Calculated properties

With LDA, we obtain for MgZnNi4O8 in I-4 (remark: doubtful: the cell and its end members may not have kept one structure) a ΔH_mix relative to MgNi2O4 (I41/a) and ZnNi2O4 (I41/a) of -1.535 meV atom⁻¹.